Computed values

compound & symmetry & method & result & measured \\
\hline
CaTiO$_{3}$ (calcium titanate) & Pca2$_{1}$, #29 & r2SCAN & volumetric mass density 4.01 g/cm^3; ΔE vs. competing phases 8 meV/atom; E$_{coh}$ 6.49 eV per atom & CaTiO3 (Pnma): density 4.05 g/cm³ \\
ordered Zr$_{4}$B$_{6}$Se$_{0.5}$S$_{0.5}$ & P$\bar{6}$m2, #187 & r2SCAN & volumetric mass density 6.26 g/cm^3; ΔE vs. competing phases 38 meV/atom; E$_{coh}$ 6.84 eV per atom; total DOS at the Fermi energy 0.11 per eV per atom & - \\
CaCu$_{2}$Sn$_{2}$Te$_{4}$ & I$\bar{4}$m2, #119 & r2SCAN+rVV10 & volumetric mass density 5.97 g/cm^3; ΔE vs. competing phases 51 meV/atom; E$_{coh}$ 3.55 eV per atom & - \\
PaUTi & P6$_{3}$/mmc, #194 & r2SCAN & volumetric mass density 14.21 g/cm^3; ΔE vs. competing phases 23 meV/atom; E$_{coh}$ 5.53 eV per atom; total DOS at the Fermi energy 0.65 per eV per atom & - \\
Mg$_{5}$ZnSn$_{6}$Sb$_{12}$ & I$\bar{4}$, #82 & r2SCAN & volumetric mass density 4.78 g/cm^3; ΔE vs. competing phases 12 meV/atom & - \\
hexagonal Ta6CsS8 & No. 174 & PBEsol & volumetric mass density 9.13 g/cm^3; total DOS at the Fermi energy 0.21 per eV per atom & - \\
Fe$_{5}$OsBe$_{4}$Si$_{6}$ & P4/mmm, #123 & r2SCAN & volumetric mass density 6.94 g/cm^3; E$_{coh}$ 4.91 eV per atom; total DOS at the Fermi energy 0.042 per eV per atom & - \\
Pb$_{4}$S$_{7}$ & C2, #5 & optB86b-vdW & volumetric mass density 6.17 g/cm^3; ΔE vs. competing phases 31 meV/atom & - \\
MgIn$_{3}$Sb$_{3}$Te & R3m, #160 & r2SCAN+rVV10 & volumetric mass density 5.17 g/cm^3; ΔE vs. competing phases 85 meV/atom; E$_{coh}$ 2.90 eV per atom & - \\
trigonal Cu2DyBS4 & No. 152 & r2SCAN & volumetric mass density 5.28 g/cm^3; ΔE vs. competing phases 47 meV/atom & - \\
BaPt$_{3}$O$_{4}$ & Pm$\bar{3}$n, #223 & r2SCAN & volumetric mass density 12.20 g/cm^3; ΔE vs. competing phases 172 meV/atom; E$_{coh}$ 4.88 eV per atom; total DOS at the Fermi energy 0.147 per eV per atom & - \\
Al2TiO5 & Pnma & r2SCAN & volumetric mass density 3.70 g/cm^3; ΔE vs. competing phases 41 meV/atom; E$_{coh}$ 6.53 eV per atom & Al2TiO5 (Cmcm): density 3.7 g/cm³ \\